Computed values

bare Si(111), with adatoms and rest atoms (2×2), Ga atom (in C2H6Ga; bonded to 2 C, and to Si of the surface) of reacted GaMe3 (split into C2H6Ga (on Si) and CH3 (on Si)), coverage 0.65 per nm² / r2SCAN+rVV10 (remark: the real surface's full reconstruction is left out; other products may be lower) / bond length Ga-C 1.96 Å / bond length Ga-Si (to the surface) 2.41 Å / height above the adsorbate-free surface's top heavy atom 1.3 Å